First-principles data

FeB-type hafnium monosilicide in Pnma | a learned potential, quasi-harmonic to first order, on a structure that the potential relaxed and DFT didn't | mean linear thermal expansion at 300 K by a learned potential 7.3 10⁻⁶/K | mean linear thermal expansion from 300 to 1000 K by a learned potential 7.9 10⁻⁶/K | mean Grüneisen parameter at 300 K by a learned potential 1.58 | thermal pressure coefficient at 300 K by a learned potential 3.41 MPa/K | thermal expansion along a at 300 K by a learned potential 7.5 10⁻⁶/K | thermal expansion along b at 300 K by a learned potential 7.9 10⁻⁶/K
TiIrGe in Pnma | a learned potential, quasi-harmonic to first order, on a structure that the potential relaxed and DFT didn't | mean linear thermal expansion at 300 K by a learned potential 7.8 10⁻⁶/K | mean linear thermal expansion from 300 to 1000 K by a learned potential 8.2 10⁻⁶/K | mean Grüneisen parameter at 300 K by a learned potential 1.83 | thermal pressure coefficient at 300 K by a learned potential 4.66 MPa/K | thermal expansion along a at 300 K by a learned potential 4.9 10⁻⁶/K | thermal expansion along b at 300 K by a learned potential 6.4 10⁻⁶/K